Task: estimate the PBEsol result for orthorhombic PbMgAsP in No. 24.
Answer: Voigt–Reuss–Hill shear modulus 19.66 GPa, Hill-averaged Young's modulus 51.97 GPa, Poisson's ratio (Voigt–Reuss–Hill average) 0.322, v_L (polycrystal) 3.833 km/s, polycrystalline shear wave velocity 1.966 km/s and Θ_D (elastic) 217.1 K

Task: estimate the PBEsol result for rhombohedral Ag3Na3Sb2 in No. 166.
Answer: Voigt–Reuss–Hill shear modulus 13.93 GPa, Hill-averaged Young's modulus 36.15 GPa, second-order elastic constant C11 59.71 GPa, second-order elastic constant C12 19.23 GPa, second-order elastic constant C13 15.75 GPa and second-order elastic constant C33 49.13 GPa

Q: What does GFN1-xTB (tight binding) give for Ti3NbN4 in I4/mmm?
A: The Voigt–Reuss–Hill shear modulus is 116.9 GPa, the Hill-averaged Young's modulus is 302.9 GPa, the second-order elastic constant C11 is 443.0 GPa, the second-order elastic constant C12 is 172.0 GPa, the second-order elastic constant C13 is 157.1 GPa and the second-order elastic constant C33 is 373.7 GPa.

Task: estimate the PBEsol result for orthorhombic ordered Cd0.2Hg0.8Se0.6Te0.4 in No. 44.
Answer: Voigt–Reuss–Hill shear modulus 13.71 GPa, Hill-averaged Young's modulus 37.50 GPa, Poisson's ratio (Voigt–Reuss–Hill average) 0.367, v_L (polycrystal) 2.942 km/s, polycrystalline shear wave velocity 1.348 km/s and Θ_D (elastic) 144.0 K

Task: estimate the MACE-MPA-0+D3(BJ) (machine-learned potential) result for monoclinic TlK3Sr2O4 in No. 8.
Answer: Voigt–Reuss–Hill shear modulus 16.55 GPa, Hill-averaged Young's modulus 41.93 GPa, largest normal-mode wavenumber at the simulation cell's Brillouin-zone center 400.2 cm⁻¹, E_mix (ref. SrTl2O2 and SrK2O2, both R-3m) -94.38 meV/atom, Poisson's ratio (Voigt–Reuss–Hill average) 0.267 and v_L (polycrystal) 3.432 km/s

Task: estimate the PBEsol result for K3AuS2 in R-3c.
Answer: Voigt–Reuss–Hill shear modulus 9.65 GPa, Hill-averaged Young's modulus 25.21 GPa, second-order elastic constant C11 31.69 GPa, second-order elastic constant C12 14.90 GPa, second-order elastic constant C13 14.86 GPa and second-order elastic constant C33 44.49 GPa

Q: What does MACE-MPA-0 (machine-learned potential) give for orthorhombic GaCuV4 in No. 65?
A: The Voigt–Reuss–Hill shear modulus is 56.20 GPa, the Hill-averaged Young's modulus is 148.0 GPa, the Poisson's ratio (Voigt–Reuss–Hill average) is 0.317, the v_L (polycrystal) is 5.530 km/s, the polycrystalline shear wave velocity is 2.866 km/s and the Θ_D (elastic) is 399.8 K.

Task: estimate the PBEsol result for Al4PAs3 in Pmm2.
Answer: Voigt–Reuss–Hill shear modulus 41.02 GPa, Hill-averaged Young's modulus 104.3 GPa, Poisson's ratio (Voigt–Reuss–Hill average) 0.271, Vickers hardness (empirical model) 6.193 GPa and v_L (polycrystal) 6.206 km/s